First-principles data

formula & space group & theory & remark & heat of formation [eV atom⁻¹] \\
\hline
CoPtSi2 & P21 & DFT-r2SCAN & - & -0.35 \\
TaNb$_2$Mo$_2$W & C2/m & PET-MAD-S 1.6 (machine-learned potential) & - & -0.05 \\
Hf$_2$MnIr & P4/mmm & BEEF-vdW & doubtful: it includes the strain energy of another functional's geometry & -0.65 \\
ZnIn$_2$SnN$_4$ & Pmm2 & MACE-MPA-0 (machine-learned potential) & - & 0.07 \\
Sn3Ge2S5Se5 & Cm & r2SCAN+D3(BJ)-ATM & doubtful: it includes the strain energy of another functional's geometry & -0.38 \\
double perovskite CaHe$_2$ZrF$_6$ & - & r2SCAN+D3(BJ)-ATM & - & -3.30 \\
CuAgCd$_4$Ga$_2$Se$_8$ & Pm & DFT-r2SCAN & - & -0.64 \\
ordered Cd$_{0.5}$Hg$_{0.5}$Te & Pmn2$_1$ & DFT-PBEsol & - & -0.21 \\
CsLiCdTe$_2$ & I$\bar{4}$m2 & DFT-r2SCAN & - & -1.08 \\
ordered Cd$_{0.8}$Hg$_{0.2}$Se$_{0.2}$Te$_{0.8}$ & Cm & r2SCAN+SOC & doubtful: it includes the strain energy of another functional's geometry & -0.52 \\
Cs$_2$CaCdI$_6$ & P$\bar{3}$m1 & PET-OMat-S (machine-learned potential) & - & -1.43 \\
ordered Sn$_{0.5}$Ge$_{0.5}$ & C2/m & MACE-MPA-0 (machine-learned potential) & - & 0.13 \\
Ta$_4$NbV$_2$ & P2$_1$/m & WC & doubtful: it includes the strain energy of another functional's geometry & 0.03 \\
La4PdPSeS & P2/m & PET-OMAD-S (machine-learned potential) & - & -1.58 \\
Pd4Cu5 & I4/mmm & DFT-HSE06 & doubtful: it includes the strain energy of another functional's geometry & -0.15 \\
Ba$_6$Ni$_2$S$_3$O$_5$ & C2 & DFT-PBEsol & - & -1.92 \\
ordered Mo$_{0.25}$W$_{0.75}$Rh$_2$ & Cm & BEEF-vdW & doubtful: it includes the strain energy of another functional's geometry & -0.22 \\
SrPt$_3$Si$_2$ & P6$_3$/mmc & DFT-PBEsol & - & -0.86 \\
HfTaIr$_6$ & Fm$\bar{3}$m & PET-MAD-S 1.6 (machine-learned potential) & - & -0.80 \\
ZrBi & P2$_1$3 & DFT-r2SCAN & - & -0.47 \\
6H-BaFeO$_3$ & - & MS-PBEl & doubtful: it includes the strain energy of another functional's geometry & -1.96 \\
BaCo$_2$Ga$_5$ & Immm & DFT-HSE06 & doubtful: it includes the strain energy of another functional's geometry & -0.19 \\
Ti$_9$Zn$_3$CN$_2$ & P$\bar{3}$m1 & PET-MAD-S 1.6 (machine-learned potential) & - & -0.82 \\
YLu$_7$C$_3$N & Cm & PET-MAD-S 1.6 (machine-learned potential) & - & -0.68 \\